| compound | space group | case | functional | remark | result |
|---|---|---|---|---|---|
| Ga₂InBAs₄ | Pm | - | DFT (PBEsol) | - | calculated gap between filled and empty levels 0.000 eV |
| SnPtS₂Se₂ | P3m1 | neutral Se(Pt), 24-atom cell, from the pure elements | MACE-MPA-0 (machine-learned potential) | doubtful: it includes the strain energy of another functional's geometry | formation energy 2.20 eV |
| Ga₂Ta₃ | P4/mbm | - | DFT (PBEsol) | - | density of states within about 0.2 eV of the Fermi level 0.319 states/eV per atom |
| InGa3Te4 | P3m1 | As substituting for Te (site 2 of 4), 1 in 16 | PBE+D3(BJ) | - | calculated gap between filled and empty levels 0.000 eV |